DFT results

Formula, Symmetry, System, Functional, Remark, Result, lab value
Ti3VC3, Cmcm, -, BLYP, -, calculated electronic band gap 0.00 eV, -
CdGaSbS, "R3m, no. 160", -, PET-OMat-S (machine-learned potential), -, V/N 28.2 Å³ per atom, -
CoNi4Ag3 intermetallic, "P4mm, no. 99", -, DFT-r2SCAN, -, magnetization M 0.55 μ_B/atom, -
LaZn2Si2N, P4/mmm, -, MACE-MPA-0 (machine-learned potential), -, V/N 16.4 Å³ per atom, -
CaHgPH, P63mc, -, DFT (LDA), -, m_e* 0.43 m_0, -
SbAs3Te6, "P21/m, no. 11", -, DFT-PBEsol, -, V/N 29.6 Å³ per atom, -
Ga7AlTe2Se6, "P3m1, no. 156", uniaxial strain ∥ [1-100]: -2%, GLLB-SC, -, hole effective mass (harmonic mean over directions) 0.289 m_0, -
51R-SiC, R3m, "+3.6% uniaxial strain along [0001], other dimensions held", GFN1-xTB (tight binding), -, m_e* 0.60 m_0, "unstrained SiC (α, P63mc): electron mass 0.6 m_e (averaged effective mass)"
magnesium lithium tin sulfide (MgLi2SnS4), "P-42m, no. 111", -, r2SCANh, -, calculated electronic band gap 2.95 eV, -
La3Ru2Al3 intermetallic, "C2/m, no. 12", -, PET-OMat-S (machine-learned potential), -, bulk elastic modulus 60 GPa, -
strontium carbide (Sr2C3), "Pnnm, no. 58", -, DFT-PBEsol, doubtful, m_e* 0.65 m_0, -
Au2CuGa4 intermetallic, "C2/m, no. 12", pressurized to 1 GPa, DFT-PBEsol, -, electronic density of states near the Fermi level (within about 0.2 eV) 0.322 states/eV per atom, -
CaCr2In4 intermetallic, "I4/mmm, no. 139", -, DFT-PBEsol, not the ground state; without LO-TO splitting, ω_max(Γ) 225 1/cm, -
Ba2AgLiTe2F2, "P-4m2, no. 115", +2.25% shear deformation between [001] and [100], DFT-HSE06, -, calculated electronic band gap 2.93 eV, -
Ti2ZnN, P63/mmc, +3.38% shear strain between [0001] and [11-20], DFT (LDA), -, electronic density of states near the Fermi level (within about 0.2 eV) 0.571 states/eV per atom, -
NdNb2Al4 intermetallic, "I4/mmm, no. 139", -, DFT-HSE06, -, electronic density of states near the Fermi level (within about 0.2 eV) 0.562 states/eV per atom; near-E_F spin polarization -35.54 %; largest single-site spin moment (m_max) 3.066 μB, -
Pt3AuGa4 intermetallic, "P4/mmm, no. 123", -, PET-OMAD-S (machine-learned potential), doubtful: it relaxed to a cell whose proportions differ from the given one's by over 8%; without LO-TO splitting, ω_max(Γ) 215 1/cm, -
RbTlLi2Cd2Te4, "C222, no. 21", -, DFT (LDA), -, calculated smallest valence-to-conduction band gap at the same k-point 1.514 eV, -
C3HClS3, "P21/c, no. 14", -, r2SCAN+D3(BJ), -, hole effective mass (harmonic mean over directions) 2.625 m_0, -
Hf3Ni4Zn2 intermetallic, "C2/m, no. 12", -, mBEEF, -, calculated electronic band gap 0.00 eV, -
Sb4N6S, "Pnnm, no. 58", -, DFT-PBEsol, without LO-TO splitting, ω_max(Γ) 847 1/cm, -
Sr2MgHg3 intermetallic, "Cm, no. 8", -, DFT (LDA), -, formation energy from the elements -0.57 eV/atom, -
strontium copper oxide (SrCu2O2), "I41/amd, no. 141", -, DFT-HSE06, -, calculated smallest valence-to-conduction band gap at the same k-point 3.259 eV, "optical gap 3.3 eV (tetragonal, direct, approximate)"
K6H2ClF3, "Cm, no. 8", -, r2SCAN-L, doubtful: it includes the strain energy of another functional's geometry, formation energy from the elements -1.83 eV/atom, -